Within r2SCAN + transition-state theory with a kT/h prefactor, a Si dangling bond (backed by two Si and one O) near the interface of HfO2/SiO2 on Si(001) (model 2) (0.5 Å into the Si from interface 1, the upper (001) face of Si against SiO2, total charge +1, reaction: Si-H + H on an anion → bare Si + H2) (remark: one path at one site in one model; the same calculation in HSE06 missed its lab check) is found to have a log10 of the zero-point-corrected reverse rate per second (at 125 °C) of 2.9 and a log10 of the zero-point-corrected reverse rate per second (at 400 °C) of 7.2.
Within r2SCAN+rVV10 + transition-state theory with a kT/h prefactor, a near-interface Si dangling-bond defect backed by one N and two C at nitrided SiO$_2$ on 4H-SiC(11-20) (0.6 Å into the 4H-SiC from interface 1, total charge 0, reaction: Si• + HCl → Si-Cl + H) (remark: one path at one site in one model; the products have a lower arrangement; not checked against measurements) is found to have a log10 of the zero-point-corrected reverse rate per second (at 125 °C) of 6.1 and a log10 of the zero-point-corrected reverse rate per second (at 400 °C) of 9.1.
A Si dangling bond (backed by two Si and one Ge, a centre of the Pb family) near the interface of SiO$_2$ on Si$_{0.75}$Ge$_{0.25}$(001) coherently strained to Si (0.9 Å into the Si0.75Ge0.25 from interface 1, total charge 0, reaction: Si-H + HF → Si-F + H2) was studied in HSE06 + transition-state theory with a kT/h prefactor (remark: one path at one site in one model; the products have a lower arrangement; not checked against measurements), where its log10 of the zero-point-corrected reverse rate per second (at 125 °C) equals -11.6 and its log10 of the zero-point-corrected reverse rate per second (at 400 °C) equals -1.4.
Within RPBE + transition-state theory with a kT/h prefactor, an O vacancy near the interface of amorphous Al2O3 on amorphous InGaZn4O7 (6.7 Å into the amorphous InGaZn4O7 from interface 2, total charge 0, reaction: the O vacancy + H2 → 2 H on its cations) (remark: one path at one site in one model; the products have a lower arrangement; not checked against measurements) is found to have a log10 of the zero-point-corrected reverse rate per second (at 125 °C) of 5.2 and a log10 of the zero-point-corrected reverse rate per second (at 400 °C) of 8.6.